Simulation summary

Task: estimate the r2SCAN result for Sc2Ir5Si3 (scandium iridium silicide) (Cmc21, No. 36).
Answer: electronic DOS at the Fermi energy 0.20 per eV per atom